Calculated properties

According to MACE-MPA-0 (machine-learned potential), Ni₂SrZn₂ (space group Fmmm) has a volume per atom of 18 A^3/atom.

At the r²SCAN level, Al₂Ga₂InP₅ (space group Cm) shows a mean P-site bond distance (CN = 4) of 2.405 Å.

At the r²SCAN level, MgNi₂P₂ (space group I4/mmm) shows a density of states within about 0.2 eV of the Fermi energy of 0.406 states/eV per atom, an unscreened plasma energy averaged over polarisation directions of 5.068 eV, an in-plane Drude plasma frequency of 4.691 eV, a ħω_p,c of 5.749 eV, a direction-averaged ρλ of 11.03 10⁻¹⁶ Ω m² and a bulk resistivity × MFP, basal plane of 12.98 10⁻¹⁶ Ω m².

According to PET-OMat-S (machine-learned potential), L12 Pd₃Pt (-3% (001) biaxial strain) (remark: without LO-TO splitting) has a highest optical phonon frequency at Γ of 222 1/cm.

At the PBEsol+DMFT level, CuAl2-type iron digermanide (+1.6% (110) biaxial strain) shows a largest persistent d-electron local moment in the paramagnet of 0.968 μ_B, a largest instantaneous d-shell magnetic moment of 1.927 μ_B and a ratio of the quasiparticle effective mass to the band mass of 2.640.

According to PBEsol, BaGePd₂ (space group R3̄m) (remark: without LO-TO splitting) has a highest optical phonon frequency at Γ of 205 1/cm.

At the r²SCAN level, Ag₃PdTi₄ (space group P4/mmm) shows a density of states within about 0.2 eV of the Fermi energy of 1.201 states/eV per atom.

According to SOGGA, CPb₅SiSn (space group I4̄) has a density of states within about 0.4 eV of the Fermi energy of 0.290 states/eV per atom.

According to SOGGA, Ni₃Sn (space group I4/mmm) has a bulk resistivity × MFP, basal plane of 12.56 10⁻¹⁶ Ω m², a ρ0λ along c of 6.008 10⁻¹⁶ Ω m² and an energy relative to the Pm3̄m phase of 23.33 meV atom⁻¹.

At the HSE06 level, Ca2Co2O5 (space group Ima2) (remark: not the ground state) shows a density of states within about 0.4 eV of the Fermi energy of 0.057 states/eV per atom, a spin polarization P close to the Fermi level of 97.61 % and a largest local magnetic moment (spin contribution) of 2.966 μ_B.

According to r²SCAN+D3(BJ), ClIO₂Tl₂ (space group Pmm2) has a lowest optical phonon frequency at Γ (imaginary shown as negative) of 26.13 1/cm.

At the HSE06 level, Br₂CsF₂Rb (space group I4mm) (under an applied pressure of 3 GPa) shows a calculated bandgap energy of 3.8 eV.